Simulation summary

r2SCAN run on Fe1 Hf2 Ir1 (#123), Ru-on-Fe substitution, 1 out of 8 finished: a-axis length = 4.532 Å, c lattice constant = 3.263 Å, mean distance between the dopant and its 8 nearest neighbours = 2.816 Å, lattice volume change on a per-atom basis = 0.368 %
r2SCAN run on CuF3 (P6322), Cd substituting for Cu, 1 in 6 (remark: doubtful) finished: a-axis length = 4.777 Å, c lattice constant = 4.505 Å, mean distance between the dopant and its 6 nearest neighbours = 2.103 Å, lattice volume change on a per-atom basis = 4.912 %
r2SCAN run on Sr2Ag4GaSn3 (C222) (remark: doubtful: the k-mesh, or the interpolation on it, may be too coarse) finished: a-axis length = 6.446 Å, unit cell dimension b = 6.480 Å, c lattice constant = 11.75 Å
r2SCAN run on ordered InAs0.75Sb0.25 (#25) finished: a-axis length = 4.387 Å, unit cell dimension b = 8.816 Å, c lattice constant = 6.237 Å
PBEsol run on FeGa3 (iron trigallide) (#136), N-on-Ga substitution (3-fold site), 1 out of 24 finished: a-axis length = 6.168 Å, c lattice constant = 6.472 Å, mean distance between the dopant and its 3 nearest neighbours = 1.863 Å, lattice volume change on a per-atom basis = -0.070 %
HSE06 run on LiSc2NbO6 (R3), Pb substituting for Li, 1 in 4 finished: a-axis length = 5.354 Å, c lattice constant = 14.55 Å, mean distance between the dopant and its 3 nearest neighbours = 2.322 Å, lattice volume change on a per-atom basis = 4.130 %
r2SCAN run on P1 Ru2 Si1 Sr1 (#107) finished: a-axis length = 4.141 Å, c lattice constant = 10.51 Å
r2SCAN run on scandium aluminate perovskite (#62), Lu-on-Sc substitution, 1 out of 8 finished: a-axis length = 5.240 Å, unit cell dimension b = 7.223 Å, c lattice constant = 4.951 Å, mean distance between the dopant and its 8 nearest neighbours = 2.322 Å, lattice volume change on a per-atom basis = 0.925 %